Computed values

Q: What does HSE06 on r2SCAN geometries (VASP) give for interstitial H at the coherent twin boundary on (111) in Ge (Fd-3m) (charge +1, relative to its lowest site in the bulk) (remark: not checked against measurements)?
A: The E_site at d = 0.0 Å from the fault center (next to 2 Ge) is -0.084 eV.

Q: What does r2SCAN (VASP) give for sulfur occupying the carbon site at a single Shockley fault with (3,1) stacking on the (0001) plane of SiC (P63mc) (4H host, Zhdanov sequence running toward the Si-terminated surface, 0 charge state, energy zero at its bulk hexagonal site) (remark: not checked against measurements; a lower structure may be missing)?
A: The segregation energy in a cubic-stacked layer 0.9 Å from the fault centre towards the cation face is -0.071 eV, the relative energy of the site in a cubic-stacked layer 1.6 Å from the fault centre towards the anion-terminated face is -0.410 eV, the segregation energy in a hexagonally stacked layer 3.5 Å from the fault centre towards the cation face is 0.054 eV, the site energy at 4.1 Å from the fault center toward the anion face (hexagonal stacking) is -0.170 eV and the segregation energy in a cubic-stacked layer 13.5 Å from the fault centre towards the cation face is 0.190 eV.

Task: estimate the PBEsol on rescaled r2SCAN geometries (VASP) result for Tl_Al at the (111) intrinsic stacking fault in aluminum phosphide AlP (F-43m) (0 charge state, referenced to the corresponding site in the bulk) (remark: not checked against measurements).
Answer: segregation energy in a hexagonally stacked layer 0.4 Å from the fault centre towards the cation face -0.002 eV and site energy at 2.8 Å from the fault center toward the anion face (hexagonal stacking) -0.018 eV

Q: What does r2SCAN (VASP) give for interstitial Cu atom at an intrinsic stacking fault (ISF) on (111) in gallium arsenide GaAs (F-43m) (charge q = +1, vs. its ground-state bulk site on the polar fault's lower-energy side) (remark: not checked against measurements; uncertain by about 0.005 eV from the potential step across the fault)?
A: The E_site (4.8 Å from the fault midplane toward the anion face, neighbors: 3 As + 3 Ga) is -0.006 eV, the relative defect energy ΔE at a site neighbouring 4 As, 11.1 Å from the fault mid-plane on the anion-face side is 0.002 eV and the E_site (11.4 Å from the fault midplane toward the anion face, neighbors: 3 As + 3 Ga) is 0.010 eV.

Q: What does r2SCAN (VASP) give for substitutional Ge solute on the Ga site at a coherent (111) twin boundary in gallium phosphide GaP (F-43m) (rotation twin, charge state +1, relative to the same bulk site on the lower-energy side of the polar boundary) (remark: not checked against measurements; uncertain by about 0.005 eV from the potential step across the fault)?
A: The site energy at 1.2 Å from the fault center toward the anion face (hexagonal stacking) is 0.002 eV, the segregation energy in a cubic-stacked layer 2.0 Å from the fault centre towards the cation face is -0.005 eV, the relative energy of the site in a cubic-stacked layer 4.3 Å from the fault centre towards the anion-terminated face is 0.002 eV, the segregation energy in a cubic-stacked layer 5.1 Å from the fault centre towards the cation face is 0.001 eV and the relative energy of the site in a cubic-stacked layer 7.5 Å from the fault centre towards the anion-terminated face is 0.000 eV.

Q: What does r2SCAN (VASP) give for Sb_Si at the (111) intrinsic stacking fault in Si (Fd-3m) (+1 charge state, referenced to the corresponding site in the bulk) (remark: not checked against measurements; may be wrong, to judge by measurements)?
A: The site energy ΔE in a hexagonal (ABA) stacking environment, 0.4 Å from the central plane of the planar defect is -0.050 eV, the site energy ΔE in a hexagonal (ABA) stacking environment, 2.8 Å from the central plane of the planar defect is -0.043 eV, the site energy at 3.6 Å from the fault center (cubic stacking) is -0.005 eV, the site energy at 5.9 Å from the fault center (cubic stacking) is 0.001 eV and the site energy at 9.8 Å from the fault center (cubic stacking) is 0.000 eV.

Q: What does PBEsol on rescaled r2SCAN geometries (VASP) give for substitutional Ru solute on the Al site at a coherent (111) twin boundary in Al (Fm-3m) (relative to the bulk site) (remark: not checked against measurements; the reference site may not be converged)?
A: The site energy ΔE in a hexagonal (ABA) stacking environment, 0.0 Å from the central plane of the planar defect is 0.021 eV, the site energy at 2.3 Å from the fault center (cubic stacking) is 0.203 eV and the site energy at 4.6 Å from the fault center (cubic stacking) is -0.014 eV.